AlNbxTa1−xO4 (x = 0.9) (space group C2/m), chemically disordered alloy; DFT-r2SCAN; ΔH_mix 0.1 meV per atom; regular solution parameter Ω 0.006 eV per shared site; density 4.54 g/cc; excess volume over the linear Vegard interpolation between end members 0.0 %
PdxPt1−xSi (x = 0.5) (space group Pnma), chemically disordered alloy; DFT-r2SCAN; ΔH_mix -10.6 meV per atom; regular solution parameter Ω -0.084 eV per shared site; density 9.95 g/cc; excess volume over the linear Vegard interpolation between end members 0.0 %
CoNiB (space group I4/mcm), chemically disordered alloy; DFT-r2SCAN; ΔH_mix 24.8 meV per atom; regular solution parameter Ω 0.149 eV per shared site; net spin magnetic moment per atom 0.50 μB per atom; density 8.28 g/cc; excess volume over the linear Vegard interpolation between end members 0.3 %
MgxZn1−xSiP2 (x = 0.375) (space group I-42d), chemically disordered alloy; DFT-r2SCAN; ΔH_mix 11.6 meV per atom; regular solution parameter Ω 0.197 eV per shared site; density 2.96 g/cc; excess volume over the linear Vegard interpolation between end members 0.0 %
YTixAl1−xO3 (x = 0.875) (space group Pnma), chemically disordered alloy; r2SCAN+U; ΔH_mix 6.7 meV per atom; regular solution parameter Ω 0.306 eV per shared site; net spin magnetic moment per atom 0.17 μB per atom; density 5.28 g/cc; excess volume over the linear Vegard interpolation between end members 0.3 %
PtxHf1−xSe2 (x = 0.619) (space group P-3m1), chemically disordered alloy; r2SCAN+rVV10; ΔH_mix 52.9 meV per atom; regular solution parameter Ω 0.672 eV per shared site; net spin magnetic moment per atom 0.00 μB per atom; density 8.18 g/cc; excess volume over the linear Vegard interpolation between end members 3.4 %
CuxAg1−xGaSe2 (x = 0.25) (space group I-42d), chemically disordered alloy; DFT-r2SCAN; ΔH_mix 7.1 meV per atom; regular solution parameter Ω 0.152 eV per shared site; density 5.59 g/cc; excess volume over the linear Vegard interpolation between end members -0.1 %
In0.667Sc5.333WO12 (space group R-3), chemically disordered alloy; DFT-r2SCAN; ΔH_mix 7.1 meV per atom; regular solution parameter Ω 0.226 eV per shared site; density 5.29 g/cc; excess volume over the linear Vegard interpolation between end members 0.1 %
BN0.946P0.054 (space group P63/mmc), random alloy; r2SCAN+rVV10 (remark: The cell didn't keep the structure that is given, since its atoms moved up to 1.3 Å from their sites, the atoms of one kind of site moved 0.44 Å together and it was strained by 11%, so its values are those of a distorted form; The semilocal gap was 0.07 eV narrower at other k-points than at the end members' valleys, so the gap is too wide by about that); ΔH_mix 61.0 meV per atom; regular solution parameter Ω 2.408 eV per shared site; density 2.16 g/cc; excess volume over the linear Vegard interpolation between end members 9.7 %
LuDyO3 (space group Ia-3), chemically disordered alloy; DFT-r2SCAN; ΔH_mix 2.7 meV per atom; regular solution parameter Ω 0.027 eV per shared site; density 8.90 g/cc; excess volume over the linear Vegard interpolation between end members 0.0 %
MoxTa1−xSe2 (x = 0.25) (space group P6_3/mmc), chemically disordered alloy; r2SCAN+rVV10; ΔH_mix 7.0 meV per atom; regular solution parameter Ω 0.112 eV per shared site; density 8.01 g/cc; excess volume over the linear Vegard interpolation between end members -0.2 %
La0.875Bi0.125VO4 (space group I41/amd), random alloy; DFT-r2SCAN; ΔH_mix 1.5 meV per atom; regular solution parameter Ω 0.080 eV per shared site; density 4.81 g/cc; excess volume over the linear Vegard interpolation between end members 0.0 %